- Σ75 (3 -4 0)/(2 -11 10) asymmetric GB (52.2°) of CsCl-type NiAl with Ni occupying Al sites, areal antisite concentration of 3.25 nm⁻², lowest-energy geometry obtained: PBEsol (remark: not checked against measurements; may depend on the cell's size) total segregation energy divided by the number of antisite atoms (from substitutional sites in bulk NiAl, negative if bound) -0.68 eV